According to HSE, Pb3SeTe2 [Immm, #71] (cell parameters taken from Ba3SeTe2) (remark: without LO-TO splitting) has a top zone-centre optical mode of 77 cm^-1.

At the HSE level, Sc2RuNi [P4/mmm, #123] (pressurized to 5 GPa) shows a DOS near EF (about ±0.2 eV) of 0.275 states/eV per atom.

According to SevenNet-l3i5 (machine-learned potential), Hf2O [P42/mnm] has a heat of formation of -1.7 eV/atom.

At the r²SCAN level, Ca2MgN2 [C2/m, #12] (+1% equibiaxial strain in (001), other strain components zero) shows an E_strain of 1.905 meV atom⁻¹ and a mean in-plane stress (negative in compression) of 1.716 GPa.

At the RS-DDH level, BiSbTe2Cl2 [Pm] shows a theoretical electronic band gap of 1.8 eV.

According to HSE, RhIn2 [P4/mmm, #123] (cell parameters taken from CoIn2) has a lowest q = 0 optical phonon frequency ν_opt (minus sign if imaginary) of 103.8 cm^-1.

According to r²SCAN, InGa3P2As2 [R3m] (+3.38% shear strain between [0001] and [1-100]) has a lowest q = 0 optical phonon frequency ν_opt (minus sign if imaginary) of 43.40 cm^-1.

According to optB88-vdW, Ta4Nb3 [I4/mmm, #139] has a heat of formation of 0.0 eV/atom.

According to r²SCAN+rVV10, Ca2Bi2O7 [P-1, #2] has a me* of 0.34 mₑ.

According to r²SCAN, TaRh2Cu [P4/mmm] has a volume per atom of 14 Å3/atom.

According to GGA-PBEsol, Sr2K2NiO2Se2 [I4/mmm, #139] has a heat of formation of -1.4 eV/atom.

According to r²SCAN, Ga2Se2Te [I41md] (+1.5% biaxial strain in the (100) plane) (remark: without LO-TO splitting) has a top zone-centre optical mode of 282 cm^-1.

According to N12-SX, SnPtS2TeSe [C2/m] (+2.4% uniaxial strain along [010], other dimensions held) has a theoretical electronic band gap of 1.2 eV.

At the PBEsol+D3(BJ) level, cesium hexafluoroiodate(V) (CsIF6) [R-3m, #166] (remark: doubtful) shows a me* of 2.24 mₑ.

According to r²SCAN, Ba2MnZn2As2O2 [I4/mmm, #139] has a lowest q = 0 optical phonon frequency ν_opt (minus sign if imaginary) of 61.81 cm^-1.

At the GGA-PBEsol level, pyrite-type zinc peroxide ((001)-plane biaxial strain: -4.5%) (remark: doubtful: two programs disagree under PBEsol) shows an E_strain of 37.22 meV atom⁻¹.